Simulation summary

Calculations on Ta2Si (I4/mcm) with RPBE yield a lattice constant a of 6.2225 Å and a lattice constant c of 5.1107 Å. Experiment gives Ta2Si (I4/mcm) a = 6.157 Å (tetragonal).